Simulation summary

densified amorphous SiO2, reaction Si-O + H2 → Si-H + H-O of one molecule with one Si-O bond, at one 1.62 Å bond picked as typical, with the attacked Si bonded to 4 O, and the leaving O to 2 Si at an angle of 137° to the bond
functional: rev-vdW-DF2 on r²SCAN+rVV10 geometries
remark: the same calculation in r2SCAN+rVV10 missed its lab check on reaction energies; the glass is a bond-switching model
energy of the product minus that of the free molecule plus the empty glass: 1.97 eV

scission of surface-bound CH2OH into surface-bound CH2 and OH on Ir(100)
functional: rev-vdW-DF2
remark: not checked against measurements
energy change of the surface reaction, each species adsorbed on its own: -0.60 eV

reaction NH2* + O* → NH* + OH* on Al/Cu-terminated η2-CuAl(001) (axes b < c < a)
functional: r²SCAN+rVV10//rev-vdW-DF2
remark: not checked against measurements
energy change of the surface reaction, each species adsorbed on its own: 0.81 eV

*HCHO → *CH2 + *O on Rh(111) predosed with fluorine to 11.9 atoms nm⁻², in-plane cell area 1.01 nm²
functional: rev-vdW-DF2
remark: not checked against measurements
energy change of the surface reaction, each species adsorbed on its own: 1.04 eV

Ge(110) with one H bonded to every outermost Ge atom, etch step (*Ge)GeF3 + F(g) → *Ge• + GeF4(g) (F• breaking the last Ge-Ge back bond; once the site has reacted with 2 HF), surface area of 1.36 nm² per cell
functional: rev-vdW-DF2//r²SCAN+rVV10
remark: not checked against measurements
reaction energy from the separated reactants to the separated products: -3.55 eV
final-state energy before desorption, relative to the separated reactants: -3.79 eV
desorption energy (E_des) of the gas-phase product: 0.23 eV

elementary step MoCl5* + SiCl3* → MoCl4* + SiCl4* on Si-terminated Mo5Si3(110)
functional: r²SCAN+rVV10//rev-vdW-DF2
remark: this method puts whole depositions too far uphill; a bond is so stretched that an adsorbate may be little more than its pieces
energy change of the surface reaction, each species adsorbed on its own: 0.40 eV

the reaction Al(N(CH3)3)* → Al* + N(CH3)3* on Pt(111)
functional: r²SCAN+rVV10//rev-vdW-DF2
remark: this method puts whole depositions too far uphill
energy change of the surface reaction, each species adsorbed on its own: 0.63 eV

the reaction N2H4* → NH2NH* + H* on Ru(0001) precovered with 1.3 chd per nm², 1.59 nm² cell, chd: 1,3-cyclohexadiene
functional: rev-vdW-DF2
remark: not checked against measurements; the search may have missed a lower arrangement of the layer
energy change of the surface reaction, each species adsorbed on its own: -0.84 eV

the reaction ZrCl4* + AlCl3* → AlCl4* + ZrCl3* on Al-terminated D023-ZrAl3(110)
functional: r²SCAN+rVV10//rev-vdW-DF2
remark: this method puts whole depositions too far uphill
energy change of the surface reaction, each species adsorbed on its own: 1.01 eV

reaction Al(dmap)I* → AlI* + dmap* on Al-terminated NiAl(100), dmap: 1-dimethylamino-2-propoxide
functional: r²SCAN+rVV10//rev-vdW-DF2
remark: this method puts whole depositions too far uphill
energy change of the surface reaction, each species adsorbed on its own: -0.22 eV

SiCl4* dissociation into SiCl3* and Cl* on Si-terminated Mo3Si(110) with 8.9 preadsorbed C atoms per nm², in-plane cell area 1.35 nm²
functional: optB88-vdW//rev-vdW-DF2
remark: not checked against measurements; the surface itself rearranges; an adsorbed state may be short-lived; may include a further rebuilding of the surface
energy change of the surface reaction, each species adsorbed on its own: -1.24 eV

Si(100)-(2×1):Cl with one Cl per dimer atom, etch step (*Si)2(*SiCl)SiCl → the surface without it + SiCl2(g) (SiCl2 leaving, with its neighbour's Cl; doped with P; P in place of a subsurface Si, two bonds from the site), simulation cell of 1.18 nm²
functional: rev-vdW-DF2//r²SCAN+rVV10
remark: r2SCAN+rVV10 missed its lab check on desorption; a state is metallic, and so sensitive to the k-mesh; for the first to leave a perfect terrace; for very heavy doping, and the dopant's effect is uncertain by about 0.1 eV
reaction energy E_rxn with the separated products as the final state: 4.30 eV